Simulation summary

## Ru7SSi8 (P1, triclinic), near pair
PBEsol results
remark: doubtful: a label or description may not fit the structure that was computed
pairwise interaction energy ΔE_int (positive = repulsive): -0.701 eV

## Mg4Al2Ta2SeN7 (P1), far pair
rMS-RPBEl results
remark: doubtful: it includes the strain energy of another functional's geometry
pairwise interaction energy ΔE_int (positive = repulsive): -0.905 eV

## Ti17Sn (Pmmm, orthorhombic), intermediate defect pair
SevenNet-l3i5 (machine-learned potential) results
pairwise interaction energy ΔE_int (positive = repulsive): -0.006 eV

## Mg25Sn2Te27 (R3m, rhombohedral), distant dopant pair
r2SCAN results
pairwise interaction energy ΔE_int (positive = repulsive): -0.058 eV

## Fe5AgGe2 (R3m), close pair
CHGNet 0.3.0 (machine-learned potential) results
pairwise interaction energy ΔE_int (positive = repulsive): -0.138 eV

## Nb8MoRh7 (Fmmm), close pair
PET-OMat-S (machine-learned potential) results
pairwise interaction energy ΔE_int (positive = repulsive): -0.201 eV

## Ca2In4O7N (P1, triclinic), distant dopant pair
r2SCAN results
remark: doubtful: it includes the strain energy of another functional's geometry
pairwise interaction energy ΔE_int (positive = repulsive): -0.029 eV

## W4Sn2TeS7Se4 (P1, triclinic), intermediate defect pair
HSE06 results
remark: doubtful: it includes the strain energy of another functional's geometry
pairwise interaction energy ΔE_int (positive = repulsive): 0.234 eV

## Sc3Al3SiN5 (Cm, monoclinic), near pair
optB88-vdW results
remark: doubtful: it includes the strain energy of another functional's geometry
pairwise interaction energy ΔE_int (positive = repulsive): -4.716 eV

## In5Al2SiSb6 (P1, triclinic), intermediate defect pair
PBEsol results
remark: doubtful: the reference from which the result counts may be unsound
pairwise interaction energy ΔE_int (positive = repulsive): 0.162 eV

## Sn2Bi10Se9O12 (Cm, monoclinic), distant dopant pair
r2SCAN results
remark: doubtful: the cells may differ in a second way, such as a distortion that only some of them made, so their differences needn't come from the stated change
pairwise interaction energy ΔE_int (positive = repulsive): -0.441 eV

## Ti5NbNi6Ag3 (Cm, monoclinic), near pair
PET-OMAD-S (machine-learned potential) results
remark: doubtful
pairwise interaction energy ΔE_int (positive = repulsive): -0.001 eV

## Mg19Sn2In3 (P1, triclinic), near pair
HSE06 results
remark: doubtful: it includes the strain energy of another functional's geometry
pairwise interaction energy ΔE_int (positive = repulsive): 0.135 eV

## Y7PbN8 (Fmmm, orthorhombic), near pair
PBEsol results
remark: doubtful
pairwise interaction energy ΔE_int (positive = repulsive): -0.032 eV

## Rb3Ag3SbSe8 (P1, triclinic), intermediate defect pair
r2SCAN+D4 results
remark: doubtful: the reference from which the result counts may be unsound
pairwise interaction energy ΔE_int (positive = repulsive): 0.209 eV

## TiSn3SAsSe6 (Pm, monoclinic), intermediate defect pair
HSE06+D3(BJ) results
remark: doubtful: it includes the strain energy of another functional's geometry
pairwise interaction energy ΔE_int (positive = repulsive): -0.471 eV